DFT results

crystal; symmetry; system; method; S (AMSET, p = 10¹⁹ cm⁻³, T = 300 K) [uV/K]
Sc2O2S; P-3m1; temperature: 300, carriers: holes, doping: 19; AMSET in r2SCAN with spin-orbit coupling; 332